Computed values

polar orthorhombic (Pca21) ZrO2 with Y on 12.5% of the cation sites and Nb on 12.5% of the cation sites, stress-free, one quasi-random Zr24Y4Nb4O64 cell, single domain, axis 1 the long one and 3 along the polarization as counted from fluorite
functional: r2SCAN+rVV10
remark: not checked against measurements
piezoelectric tensor component d33: -3.6 pm/V
piezoelectric tensor component d31: -5.1 pm/V
piezoelectric tensor component d32: -3.3 pm/V
piezoelectric tensor component d15: -4.1 pm/V
piezoelectric tensor component d24: 10.3 pm/V
effective thin-film piezoelectric constant d33,f, clamped in plane, along c: -5.99 pm/V

the gas-phase dissociative electron attachment e⁻ + TiCpF3 → TiCpF2 + F⁻
functional: PBE0-D3(BJ)//ωB97X-D3(BJ)
remark: not checked against measurements
thermochemical threshold Eth(0 K): 1.96 eV

HfZrO4 (Cmmm), interstitial Cu
functional: HSE06
remark: a lower state may be missing; less sure for a partly filled d or f shell; the host's gap may be too narrow; this method missed its lab check
(3+/2+) CTL above the VBM: 0.50 eV
(3+/2+) CTL below the CBM: 4.81 eV
(2+/1+) CTL above the VBM: 2.31 eV
(2+/1+) CTL below the CBM: 3.01 eV

gas-phase dissociation SiH2(tBu) → SiH(tBu) + H
functional: PBE0-D3(BJ)//ωB97X-D3(BJ)
remark: not checked against measurements
bond dissociation energy at 0 K: 2.91 eV

wurtzite OZn (P63mc), Au substituting for Zn (Au_Zn)
functional: r2SCAN with HSE06 band edges
remark: spin-orbit coupling matters here, and is left out; less sure for a partly filled d or f shell; the host's gap may be too narrow; this method missed its lab check
(1+/0) CTL above the VBM: 0.83 eV
(1+/0) CTL below the CBM: 1.72 eV
(0/1-) CTL above the VBM: 1.65 eV
(0/1-) CTL below the CBM: 0.90 eV
measured: OZn (P63mc): defect level above the valence band = 450 meV (for Au, acceptor, approximate)

aqueous cleavage of the Si-O bond of SiF2-O in the ring SiF2O(SiH2O)4 (a cluster model of SiO2) by water (helped by H3PO4), 3 further explicit waters, etchant at 1 mol/L, associative path
functional: B3LYP-D4/C-PCM
remark: this method missed its lab check
Gibbs free energy at 25 °C of the upper point relative to the lower point (points taken from the ωB97M-V barrier): 56.1 kJ mol⁻¹

gas-phase reaction Pt(CH3)3Cp → Pt(CH3)2 + cyclo[CH(CH3)CHCHCHCH]
functional: optB88-vdW//PBE0-D3(BJ)
remark: the same calculation in ωB97M-V missed its lab check on main-group barriers
ΔH‡(298 K), single step: 178.0 kJ mol⁻¹

vanadium and nitrogen co-doped monoclinic HfO2 (P21/c) with cation-site and anion-site dopant fractions of 3.12% and 1.56% respectively, stress-free, one quasi-random Hf31VO63N cell
functional: LDA
remark: not checked against measurements
relative energy with respect to the ferroelectric Pca2_1 phase: -50.7 meV per formula unit

reaction Ni(CH2CHCH)* → Ni* + CH2CHCH* on Al/Ni-terminated NiAl(110) precovered with 6.4 Al(CH3) per nm², 0.94 nm² cell
functional: r2SCAN+rVV10//rev-vdW-DF2
remark: the same calculation in rev-vdW-DF2 missed its lab check on clean surfaces' barriers; the barrier may be far too high, as the path may not begin at the reactant's lowest pose; the saddle has no imaginary mode on a rigid slab; the barrier may be too low, as DFT didn't follow the whole path
ETS(covered) − ETS(clean), both relative to the gas phase: 0.64 eV

monoclinic HfO2 (P21/c), Mo at an interstitial site (Mo_i), charge -1, spin 1/2, about C1 symmetry, nucleus: Hf with 7 O at 2.04 to 2.25 Å, 5.28 Å from the atom with the most spin
functional: r2SCAN on HSE06 geometries
Voronoi spin population of the atom: 0.007 electrons

a-InGaZnO4 (low density, 5.53 g/cc), O atom (bonded to 2 Ga and 1 Zn; 2.57 Å from the defect) at interstitial H (charge -1; as H on metal; nearest metals Zn at 1.7 Å, Ga at 1.8 Å, Zn at 2.2 Å, Ga at 2.9 Å and Ga at 3.1 Å)
functional: r²SCAN
remark: not checked against measurements; a learned potential made the glass; usually not the lowest form at this charge; without the cell's charged background, about 0.2 eV higher per unit of positive charge; with the core hole its sign may differ
O 1s binding energy shift in the initial-state approximation, relative to the O mean in the pristine film: -0.05 eV
initial-state contribution to the O 1s binding energy shift, referenced to the same atom with no defect present: -0.25 eV

HF-mediated Si–N bond cleavage in the Si(NH2)(OH)2-NH2 cluster model of SiN_x in water, 3 further explicit waters, etchant at 1 mol/L, an alternative to the lowest path found, associative path
functional: ωB97M-V/SMD//B3LYP-D4
remark: this method missed its lab check; ωB97M-V's Si-N barriers are far below those from measured etch rates
effective activation Gibbs energy at 25 °C (maximum rise above the lowest preceding minimum, reactants included): 31.3 kJ mol⁻¹

vacancy-compensated Bi-doped Pca2₁ ZrO2, Bi on 18.8% of cation sites and vacancies on 4.69% of O sites, stress-free, one quasi-random Zr26Bi6O61 cell, single domain, axis 1 the long one and 3 along the polarization as counted from fluorite
functional: LDA
remark: not checked against measurements; a more distorted form of the stress-free polar phase is lower
piezoelectric tensor element e33: -1.24 C/m²
piezoelectric tensor element e31: -1.35 C/m²
piezoelectric tensor element e32: -1.69 C/m²
piezoelectric tensor element e15: -0.32 C/m²
piezoelectric tensor element e24: 0.62 C/m²

non-crystalline SiO2 with 4.1 surface OH groups per square nanometer, reaction MoOF4 → MoOF3* + F* (opening one of the surface's Si-O bonds), 1.45 nm² cell
functional: r2SCAN+rVV10
remark: not checked against measurements; one patch of a glass that a learned potential made; the slab has a lower form
ΔEr for forming the adsorbed products from the non-interacting reactants: -1.48 eV

SiH3I* on Si-terminated TiSi(210) (cell axes b < c < a)
functional: detailed balance with unit sticking on RPBE//rev-vdW-DF2
remark: the same calculation in rev-vdW-DF2 missed its lab check on binding energies
log10 of the desorption rate constant in s⁻¹ at 200 °C: 9.2
log10 of the desorption rate constant in s⁻¹ at 300 °C: 10.5
log10 of the desorption rate constant in s⁻¹ at 400 °C: 11.4

O2 adspecies on the Si termination of tetragonal MoSi2(112)
functional: optB88-vdW//rev-vdW-DF2
remark: the same calculation in rev-vdW-DF2 missed its lab check on binding energies; the surface itself rearranges; some starts fell apart, so it may be short-lived
adsorption free energy in the harmonic approximation at 200 °C and 10 Pa: -1.29 eV
adsorption free energy in the harmonic approximation at 300 °C and 10 Pa: -1.04 eV
adsorption free energy in the harmonic approximation at 400 °C and 10 Pa: -0.80 eV

electron-impact ion-pair formation from gas-phase TiCl4(OH2) giving TiCl3(OH2)⁺ and Cl⁻
functional: r2SCAN-D4//ωB97X-D3(BJ)
remark: not checked against measurements
thermochemical threshold Eth(0 K): 7.30 eV

4H-CSi, C vacancy neighboring a C vacancy (V_C–V_C), on the quasi-cubic site of C and the quasi-cubic site of C, net spin 1 μB at charge -1 and 0 μB at charge -2
functional: DD-r2SCAN
remark: such values missed their lab check
vertical PL energy, conduction band electron captured by the defect at q = -1: 0.08 eV
vertical optical transition energy for electron ionization at q = -2: 0.97 eV
classical (Franck-Condon) emission energy for radiative hole capture at charge -2: 2.53 eV
vertical photoionization energy for hole emission from charge state -1: 3.42 eV

Mg2Ni3Si (R-3m)
functional: RPBE
remark: not checked against measurements
aa component of the squared intraband plasma frequency, (ħω_p,aa)²: 6.09 eV²
cc component of the squared intraband plasma frequency, (ħω_p,cc)²: 24.0 eV²

vacancy of W in free-standing monolayer WS2 (2H) under 2% biaxial compression
functional: rev-vdW-DF2
remark: such values missed their lab check
(1+/0) CTL above the VBM: -0.19 eV
(1+/0) CTL below the CBM: 2.07 eV
vacuum-aligned ε(+1/0): -6.04 eV
(0/1-) CTL above the VBM: 1.14 eV
(0/1-) CTL below the CBM: 0.73 eV
vacuum-aligned ε(0/-1): -4.70 eV

O in the Σ = 5 (210) symmetric tilt boundary of fcc Cu, tilt axis [001], 1.17 solute atoms per nm²
functional: PBEsol
remark: the same calculation in r2SCAN missed its lab check
solute segregation energy from its most stable site in bulk Cu to the most favourable segregation site (negative for exothermic segregation): -1.17 eV

ionizing collision of an electron with a free SiHCl2Br molecule producing SiCl2Br + H⁺ + 2e
functional: PBE0-D3(BJ)//ωB97X-D3(BJ)
remark: not checked against measurements
thermochemical threshold Eth(0 K): 17.26 eV

gaseous Ti(N(CH3)2)3(NH2NH)
functional: ωB97X-D3(BJ)
permanent dipole moment: 2.45 D

AsB (F-43m), in shear on (111) along [11-2], other stresses relaxed
functional: r²SCAN
d(B–As) of the most stretched bond at shear strain γ = 38.5%: 2.198 Å
d(B–As) of the most stretched bond at shear strain γ = 42%: 2.219 Å
d(B–As) of the most stretched bond at shear strain γ = 45.5%: 2.241 Å
d(B–As) of the most stretched bond at shear strain γ = 49%: 2.270 Å